* cubic PbSe(110) on cubic CdSe(110): r2SCAN+rVV10 work of separation 0.796 J m⁻², shortest interatomic distance across the interface 2.68 angstrom, interfacial dipole energy -0.486 eV
* body-centered cubic V(111) on hexagonal Sr(0001): r2SCAN+rVV10 work of separation 2.08 J m⁻², shortest interatomic distance across the interface 3.31 angstrom, contact potential across the interface 1.14 eV
* cubic CsPbF3(110) on hexagonal CdS(11-20): r2SCAN+rVV10 work of separation 0.469 J m⁻², shortest interatomic distance across the interface 2.24 angstrom, interfacial dipole energy -1.49 eV
* tetragonal AuI(001) on trigonal BaZnO2(01-12): r2SCAN+rVV10 work of separation 0.362 J m⁻², shortest interatomic distance across the interface 2.62 angstrom, interfacial dipole energy 0.270 eV
* tetragonal CuMnAs(001) on rhombohedral CdCN2(01-12): r2SCAN+rVV10 (remark: this method failed a lab check: work of separation) work of separation 1.25 J m⁻²
* cubic BaF2(110) on cubic BeSe(110): r2SCAN+rVV10 work of separation 0.619 J m⁻², shortest interatomic distance across the interface 1.48 angstrom, interfacial dipole energy -2.21 eV
* Bi(0001)/LaPO4(001) interface: r2SCAN+rVV10 (remark: this method failed a lab check: a work of adhesion's change between two substrates) work of separation 0.300 J m⁻², adhesion energy W_ad (capped at twice the metal's surface energy) 0.304 J m⁻², contact angle θ 91.3 degrees
* monoclinic Pb2O3(10-1) on cubic BaSnO3(110): r2SCAN+rVV10 work of separation 1.64 J m⁻², shortest interatomic distance across the interface 2.14 angstrom, interfacial dipole energy -0.369 eV
* cubic ZrN(100) on tetragonal K2PtCl4(111): r2SCAN+rVV10 (remark: this method failed a lab check: work of separation) work of separation 1.09 J m⁻²
* P63/mmc Mg(0001) on Pm-3m NdZn(111): r2SCAN+rVV10 work of separation 1.63 J m⁻², shortest interatomic distance across the interface 2.62 angstrom, contact potential across the interface 0.221 eV
* I4/m Ga2Te5(101) on F-43m ScPdSb(110): r2SCAN+rVV10 work of separation 1.15 J m⁻², shortest interatomic distance across the interface 2.65 angstrom, interfacial dipole energy 0.365 eV
* PdTeSe homobilayer: r2SCAN+rVV10 (remark: this method failed a lab check: work of separation) work of separation 0.598 J m⁻²
* Pa-3 SrN2O6(110) on Fd-3m Ca2Nb2O7(110): r2SCAN+rVV10 work of separation 0.728 J m⁻², shortest interatomic distance across the interface 2.34 angstrom, interfacial dipole energy 0.547 eV
* orthorhombic Sc2Se3(001) on rhombohedral CaCN2(01-12): r2SCAN+rVV10 work of separation 1.01 J m⁻², shortest interatomic distance across the interface 2.42 angstrom, interfacial dipole energy 1.96 eV
* tetragonal FePt(101) on tetragonal NbTe4(111): r2SCAN+rVV10 work of separation 1.61 J m⁻², shortest interatomic distance across the interface 2.52 angstrom, contact potential across the interface 0.353 eV
* TiO2(101) [I41/amd] on trigonal HfS2(0001): r2SCAN+rVV10 work of separation 0.268 J m⁻², shortest interatomic distance across the interface 2.83 angstrom, interfacial dipole energy 0.0534 eV
* Pbcn V2C(010) on C2/m Nb2Se(100), fit 2: r2SCAN+rVV10 work of separation 2.89 J m⁻², shortest interatomic distance across the interface 2.10 angstrom, contact potential across the interface -0.372 eV
* P63/mmc Mg(10-11) on C2/c Cu6Sn5(110): r2SCAN+rVV10 work of separation 1.75 J m⁻², shortest interatomic distance across the interface 2.53 angstrom, contact potential across the interface -0.492 eV
* cubic MgS(100) on orthorhombic Ca2Ge(001): r2SCAN+rVV10 work of separation 0.771 J m⁻², shortest interatomic distance across the interface 2.75 angstrom, interfacial dipole energy 0.247 eV
* chalcopyrite MgGeAs2(110) on tetragonal ZnGeAs2(110): r2SCAN+rVV10 work of separation 1.62 J m⁻², shortest interatomic distance across the interface 2.42 angstrom, interfacial dipole energy -0.274 eV
* trigonal La2O2Se(01-11) on triclinic Nb2Se9(001): r2SCAN+rVV10 work of separation 0.380 J m⁻², shortest interatomic distance across the interface 3.09 angstrom, interfacial dipole energy -0.840 eV
* hexagonal Ti(10-10) on tetragonal Ba4As2O(101), lattice match 4: r2SCAN+rVV10 (remark: this method failed a lab check: work of separation) work of separation 1.73 J m⁻²
* Fm-3m Au(111) on Fm-3m K2S(111): r2SCAN+rVV10 (remark: this method failed a lab check: work of separation) work of separation 0.457 J m⁻²
* MAX-phase V2GaC(0001) on cubic LaSn3(100): r2SCAN+rVV10 work of separation 3.34 J m⁻², shortest interatomic distance across the interface 2.69 angstrom, contact potential across the interface 0.247 eV